Calculated properties

[r²SCAN] Pd₅Pt [P6̄2m, hexagonal]: D(E) averaged from about 0.2 eV below to about 0.2 eV above E_F = 2.100 states/eV per atom, G_H = 35.46 GPa, Hill-averaged Young's modulus = 100.3 GPa, elastic constant C11 = 261.1 GPa, elastic constant C12 = 199.3 GPa, elastic constant C13 = 141.5 GPa
[HSE06] Ge₃Sn [Fm3̄m, cubic]: D(E) averaged from about 0.2 eV below to about 0.2 eV above E_F = 0.621 states/eV per atom
[LAK] Pd₈SeS [P4̄, tetragonal], +1.6% uniaxial strain parallel to [100]: D(E) averaged from about 0.2 eV below to about 0.2 eV above E_F = 0.483 states/eV per atom
[PBEsol+SOC] Fe₃GaAl₂ [P4/mmm, tetragonal] (remark: doubtful): D(E) averaged from about 0.2 eV below to about 0.2 eV above E_F = 1.073 states/eV per atom
[HSE06] Ti₄NiAg [P4/mmm, tetragonal], +1% (110) biaxial strain: D(E) averaged from about 0.2 eV below to about 0.2 eV above E_F = 0.519 states/eV per atom, strain energy = 1.753 meV/atom, mean in-plane stress σ_∥ (positive = tensile) = 1.602 GPa
[BEEF-vdW] AuAg [R-3m]: D(E) averaged from about 0.2 eV below to about 0.2 eV above E_F = 0.286 states/eV per atom, average v_F = 13.40 10⁵ m/s, G_H = 22.95 GPa, Hill-averaged Young's modulus = 63.77 GPa, energy relative to the I41/amd phase = 13.06 meV/atom, ν (Hill average) = 0.390
[r²SCAN+rVV10] IrNiCu₂ [C2/m, monoclinic]: D(E) averaged from about 0.2 eV below to about 0.2 eV above E_F = 0.900 states/eV per atom, average v_F = 3.048 10⁵ m/s
[MS-B86bl] Ni₃As₂Te₂ [C2/m, monoclinic] (remark: doubtful: the average over energy may be far from the value at the Fermi level itself, and can even change the other way): D(E) averaged from about 0.2 eV below to about 0.2 eV above E_F = 0.542 states/eV per atom
[LDA] CaScCu₂Ge₂ [P3̄m1, trigonal]: D(E) averaged from about 0.2 eV below to about 0.2 eV above E_F = 0.420 states/eV per atom
[WC] ScFe4Ga [F-43m], spins parallel: D(E) averaged from about 0.2 eV below to about 0.2 eV above E_F = 0.668 states/eV per atom, DOS spin polarization near E_F = -17.88 %, maximum spin magnetic moment on a single atom = 1.681 μB
[r²SCAN+D3(BJ)] PtCuF4 [Immm], -1.5% uniaxial strain along [100]: D(E) averaged from about 0.2 eV below to about 0.2 eV above E_F = 0.252 states/eV per atom, DOS spin polarization near E_F = -82.70 %, maximum spin magnetic moment on a single atom = 0.555 μB
[PBEsol] Hf₆GeSi [Pm3̄, cubic]: D(E) averaged from about 0.2 eV below to about 0.2 eV above E_F = 1.134 states/eV per atom, G_H = 53.43 GPa, Hill-averaged Young's modulus = 140.3 GPa, elastic constant C11 = 247.4 GPa, elastic constant C12 = 64.02 GPa, elastic constant C44 = 36.62 GPa
[PBEsol] Nb₅Ir₄Pd [P4/mmm, tetragonal]: D(E) averaged from about 0.2 eV below to about 0.2 eV above E_F = 0.812 states/eV per atom
[PBEsol] CoNi₂Pd [P4/mmm, tetragonal]: D(E) averaged from about 0.2 eV below to about 0.2 eV above E_F = 1.119 states/eV per atom, average v_F = 3.094 10⁵ m/s, DOS spin polarization near E_F = -65.88 %, maximum spin magnetic moment on a single atom = 1.767 μB, magnetocrystalline anisotropy energy (positive for an easy axis) = -0.035 meV/atom, magnetocrystalline anisotropy energy density (positive for an easy axis) = -0.480 MJ/m³
[r²SCAN+rVV10] Sr₂Ti₂As₂OF₂ [I4/mmm, tetragonal]: D(E) averaged from about 0.2 eV below to about 0.2 eV above E_F = 0.374 states/eV per atom
[LDA] Cu₂TiN₂ [P3̄m1, trigonal]: D(E) averaged from about 0.2 eV below to about 0.2 eV above E_F = 0.149 states/eV per atom